Computed values

α-cristobalite silica [P4$_1$2$_1$2], ε$_{biax}$ = -1.2% in the (001) plane by PBEsol+D3(BJ) => theoretical band gap 5.6 eV [observed: unstrained SiO2 (phase not stated): band gap 9.0 eV (300 K)]
CsRbF$_2$ [P4/mmm] by PBEsol => density 5.006 g/cm³, mean distance to the nearest neighbour 3.023 Å, lattice constant a 4.927 Å, lattice constant c 3.503 Å, mean distance from the F site to its 8 nearest neighbours 3.023 Å
HfSnS4 [Imma], -0.75% biaxial strain in the (010) plane by PBE => longest distance from Sn to its first shell of neighbours 2.645 Å, strain normal to the (010) plane 0.397 %
TlAsGe2N4 [I-4], at 4 GPa by MACE-MPA-0 (machine-learned potential) (remark: doubtful: it relaxed to a cell whose proportions differ from the given one's by over 8%) => volume 14 Å³/atom